First-principles data

r2SCAN+rVV10 predicts that RbIO2F2 (Pca2_1, no. 29) has a net spin moment of 0.00 μB/atom.
r2SCAN+rVV10 gives TaNiPt2 (Pmmn, no. 59) a net spin moment of 0.00 μB/atom.
r2SCAN gives ScWTcRu (F-43m, no. 216) a net spin moment of 0.00 μB/atom.
r2SCAN gives Sc2TaAlC2 (P6_3/mmc, no. 194) a net spin moment of 0.00 μB/atom.
r2SCAN predicts that Pb4B5P5O24 (C2, no. 5) has a net spin moment of 0.00 μB/atom.
r2SCAN gives La2ThO4F2 (P-3m1) a net spin moment of 0.00 μB/atom.
r2SCAN predicts that Ca3Ni4In4 (I-43m) has a net spin moment of 0.00 μB/atom.
LDA gives Ni3GaTe2 (P6_3/mmc, no. 194) a net spin moment of 0.00 μB/atom.
PBE predicts that ThCoP (I4_1md, no. 109) has a net spin moment of 0.00 μB/atom.
r2SCAN+rVV10 gives Ta2ReTe2 (I4/mmm, no. 139) a net spin moment of 0.00 μB/atom.
r2SCAN+rVV10 gives Y5GeSi2 (Cmcm, no. 63) a net spin moment of 0.00 μB/atom.
r2SCAN+rVV10 predicts that Sr3Bi2O3Te3 (R3m, no. 160) has a net spin moment of 0.00 μB/atom.
r2SCAN+rVV10 gives SnS (Cmc2_1, no. 36) a net spin moment of 0.00 μB/atom.
r2SCAN+rVV10 gives HfTe6Cl6 (Pbcm) a net spin moment of 0.00 μB/atom.
HSE06+D3 predicts that GaNH2 (P3m1, no. 156) has a net spin moment of 0.00 μB/atom.
r2SCAN gives TbZnSbO (P4/nmm, no. 129) (remark: 4f moments left out) a net spin moment of 0.00 μB/atom.
r2SCAN predicts that CoO(OH) (R3m, no. 160) has a net spin moment of 0.00 μB/atom.
r2SCAN gives La4Bi2O6(SO4)Se2 (Pc) a net spin moment of 0.00 μB/atom.
r2SCAN+rVV10 gives Pd2SeI2 (I-4m2) a net spin moment of 0.00 μB/atom.
r2SCAN+rVV10 gives NaLiAs2Te4 (R-3m, no. 166) a net spin moment of 0.00 μB/atom.
r2SCAN predicts that Hf4H3 (R-3m, no. 166) has a net spin moment of 0.00 μB/atom.
r2SCAN predicts that Sc4Sn2Ge (I-42d, no. 122) has a net spin moment of 0.00 μB/atom.
r2SCAN+rVV10 gives K2AgInP2 (Ibam, no. 72) a net spin moment of 0.00 μB/atom.
r2SCAN predicts that SrMg6Si4 (R-3c, no. 167) has a net spin moment of 0.00 μB/atom.